First-principles data

r2SCAN-L run on TaRh (space group Pmma, no. 51), (100)-oriented surface, 20.4 Å film finished: DOS within ~0.2 eV of EF = 0.735 states/eV per atom
HSE run on Ta3W2Mo3 (space group Immm, no. 71), (010)-oriented surface, 11.2 Å film (remark: doubtful) finished: DOS within ~0.2 eV of EF = 0.483 states/eV per atom
HSEsol run on Ni8Ga2Sb (space group C2/m, no. 12), (001)-oriented surface, 16.4 Å film finished: DOS within ~0.2 eV of EF = 0.461 states/eV per atom
r²SCAN run on BaGa3 (space group P63/mmc), (10-11) surface, 14.5 Å film finished: DOS within ~0.2 eV of EF = 0.571 states/eV per atom
AM05 run on YScSi (space group I4/mmm, no. 139), (001)-oriented surface, 7.6 Å film finished: DOS within ~0.2 eV of EF = 1.486 states/eV per atom
GGA-PBEsol run on WPtCu (space group P4/nmm, no. 129), (100)-oriented surface, 5.5 Å film finished: DOS within ~0.2 eV of EF = 0.663 states/eV per atom
GGA-PBEsol run on PdTe (space group R3m), (11-20) surface, 11.0 Å film finished: DOS within ~0.2 eV of EF = 0.436 states/eV per atom
HSE run on Y5ScAl4 (space group P4/mmm) finished: DOS within ~0.2 eV of EF = 0.507 states/eV per atom
vdW-DF2 run on YNi2CuGa4 (space group R-3m, no. 166), (11-20)-oriented surface, 8.1 Å film (remark: doubtful) finished: DOS within ~0.2 eV of EF = 0.457 states/eV per atom
HSE run on FeIr2Ni (space group I-4m2), (100) surface, 5.5 Å film finished: DOS within ~0.2 eV of EF = 0.401 states/eV per atom, DOS spin polarization near EF = -22.40 %, largest on-site spin moment = 3.556 μB
r²SCAN run on ScHfRhZn (space group P4mm, no. 99), (110)-oriented surface, 6.9 Å film finished: DOS within ~0.2 eV of EF = 0.812 states/eV per atom
r²SCAN run on Ba4Zn2In (space group R-3m) finished: DOS within ~0.2 eV of EF = 0.851 states/eV per atom
r²SCAN run on TaIr, (101)-oriented film, about 11 Å thick ({210} on the underlying cubic axes), with Rh for the outermost Ir finished: DOS within ~0.2 eV of EF = 0.847 states/eV per atom
r2SCAN+rVV10 run on Ca2Ni2Zn (space group Immm, no. 71), (100)-oriented surface, 6.1 Å film (remark: doubtful) finished: DOS within ~0.2 eV of EF = 0.498 states/eV per atom
HSE run on MgTi4InN2 (space group P-6m2, no. 187), (11-20)-oriented surface, 6.1 Å film finished: DOS within ~0.2 eV of EF = 0.422 states/eV per atom
GGA-PBEsol run on TaAlSi (space group P3_212, no. 153), (0001)-oriented surface, 6.7 Å film finished: DOS within ~0.2 eV of EF = 0.697 states/eV per atom